First-principles data

1. BaMg₂Si₂O₇ (C2/c, no. 15), 300 K: r²SCAN heat capacity weighted anharmonic linewidth percent of frequency 3.3